Relaxed structures from a DFT study of Ti on Si's site next to interstitial C in SiC (P63mc); 4H polytype, on the Si site with 4 C at 1.88 to 1.89 Å and the C site with 4 Si at 1.89 Å

They can include metastable forms, forms that only their symmetry keeps from distorting, and reference structures, such as a clean host or a free molecule. Many lattices were held, and may come from another functional. Learned potentials proposed many of the starting structures, and made any amorphous part.

A supercell with the defect (81 C, 79 Si and 1 Ti atoms, charge +2), relaxed in r2SCAN:
161
Lattice="-6.1558 10.6622 0 7.6948 -2.6655 -10.0772 -12.3116 -5.3311 0" pbc="T T T"
Si -0.021 -5.343 -10.057
Si 1.541 -2.648 -10.063
Si -9.231 -0.002 -10.075
Si 0.006 0.003 -10.074
Si 3.076 0.004 -10.073
Si -10.768 2.666 -10.075
Si -7.702 2.659 -10.076
Si -4.637 2.651 -10.057
Si -1.523 2.658 -10.063
Si 1.541 2.665 -10.076
Si -4.616 -2.663 -10.044
C -6.164 -5.354 -8.196
C -3.074 -5.362 -8.206
C -7.722 -2.66 -8.197
C -1.506 -2.657 -8.204
C 1.551 -2.662 -8.188
C 4.62 -2.675 -8.199
C -9.237 0.001 -8.188
C -6.181 0.019 -8.205
C -3.055 0.027 -8.203
C 0.003 0.003 -8.187
C 3.076 0 -8.186
C -10.771 2.664 -8.189
C -7.7 2.663 -8.191
C -4.621 2.665 -8.179
C -1.532 2.676 -8.188
C 1.531 2.669 -8.19
C -6.158 5.328 -8.179
C -3.074 5.332 -8.211
C 0.001 5.337 -8.197
C -4.611 -2.661 -8.043
Si -4.619 -6.23 -7.558
Si -6.256 -3.61 -7.579
Si -2.967 -3.62 -7.598
Si 0.028 -3.556 -7.556
Si -7.708 -0.885 -7.557
Si -1.529 -0.881 -7.56
Si 1.539 -0.886 -7.553
Si 4.602 -0.907 -7.556
Si -4.619 -0.757 -7.599
Si -9.237 1.775 -7.554
Si -3.066 1.805 -7.554
Si -0.002 1.781 -7.553
Si 3.053 1.775 -7.553
Si -4.613 4.445 -7.557
Si 1.535 4.444 -7.557
Si -1.534 4.452 -7.561
Si -3.071 7.104 -7.563
Si 0.004 7.108 -7.558
Si -6.169 1.791 -7.549
Si -7.689 4.425 -7.55
Ti -4.584 -2.643 -5.776
C -7.713 -6.251 -5.662
C -2.889 -3.664 -5.716
C -9.271 -3.554 -5.66
C -6.299 -3.636 -5.679
C -10.779 -0.887 -5.661
C -7.702 -0.887 -5.661
C -1.541 -0.888 -5.663
C 1.538 -0.89 -5.662
C -4.618 -0.665 -5.716
C -12.307 1.778 -5.663
C -9.235 1.777 -5.659
C -6.171 1.8 -5.658
C -3.056 1.824 -5.666
C -0.011 1.781 -5.661
C -10.774 4.439 -5.661
C -7.682 4.42 -5.658
C -4.61 4.445 -5.664
C -1.532 4.461 -5.666
C -6.107 7.107 -5.669
C -3.067 7.098 -5.671
Si -1.468 -2.669 -5.052
Si -3.046 0.065 -5.051
Si -6.18 -5.378 -5.041
Si -7.748 -2.663 -5.041
Si -12.31 0.008 -5.037
Si -9.246 0.004 -5.037
Si -6.186 0.038 -5.04
Si 0.006 0.006 -5.042
Si 3.071 -0.004 -5.041
Si -10.773 2.657 -5.037
Si -7.698 2.665 -5.036
Si -4.616 2.674 -5.041
Si -1.527 2.696 -5.038
Si 1.516 2.67 -5.035
Si -9.216 5.288 -5.04
Si -6.146 5.329 -5.042
Si -3.074 5.331 -5.038
Si -4.587 7.995 -5.044
Si -1.54 7.975 -5.039
C -4.072 -2.349 -3.734
C -9.242 -5.339 -3.152
C -7.766 -2.68 -3.151
C 0.008 0.005 -3.152
C -3.039 0.084 -3.158
C -4.62 2.664 -3.151
C -12.358 5.275 -3.151
C -6.156 5.329 -3.152
C -7.603 7.988 -3.16
C -4.588 7.99 -3.157
C -10.798 -2.662 -3.142
C -12.31 0.008 -3.142
C -9.24 0.002 -3.141
C -6.158 -0.007 -3.147
C -13.857 2.64 -3.145
C -10.771 2.662 -3.142
C -7.693 2.666 -3.149
C -1.53 2.697 -3.146
C -9.239 5.333 -3.147
C -3.08 5.326 -3.145
C -4.982 -2.877 -3.016
Si -7.724 -4.462 -2.508
Si -10.771 -4.441 -2.52
Si -12.316 -1.756 -2.505
Si -9.285 -1.772 -2.512
Si -2.816 -1.626 -2.518
Si -13.853 0.873 -2.508
Si -10.779 0.888 -2.507
Si -7.706 0.903 -2.514
Si -4.614 0.9 -2.507
Si -1.496 0.943 -2.513
Si -15.381 3.547 -2.52
Si -12.332 3.505 -2.512
Si -9.225 3.537 -2.514
Si -6.153 3.555 -2.518
Si -3.082 3.556 -2.516
Si -7.681 6.215 -2.508
Si -4.614 6.217 -2.52
Si -6.087 8.893 -2.514
Si -6.362 -1.716 -2.446
Si -10.822 6.008 -2.448
C -9.228 8.887 -0.671
C -10.772 -4.447 -0.63
C -12.312 -1.767 -0.595
C -9.24 -1.778 -0.62
C -6.177 -1.772 -0.602
C -13.847 0.881 -0.596
C -10.775 0.887 -0.597
C -7.69 0.893 -0.626
C -4.616 0.889 -0.622
C -1.531 0.893 -0.626
C -12.316 3.546 -0.62
C -15.392 3.553 -0.629
C -9.227 3.555 -0.625
C -6.154 3.555 -0.624
C -3.08 3.553 -0.622
C -13.854 6.216 -0.618
C -10.779 6.196 -0.602
C -7.694 6.22 -0.623
C -4.62 6.222 -0.627
C -6.147 8.887 -0.625
Si -10.775 -2.679 -0.009
Si -9.223 0.003 -0.007
Si -3.076 0.011 -0.003
Si -13.864 2.668 -0.009
Si -10.765 2.674 -0.007
Si -1.545 2.663 -0.003
Si -3.091 5.329 -0.006
Si -10.773 7.994 -0.02
Si -7.682 7.993 -0.002
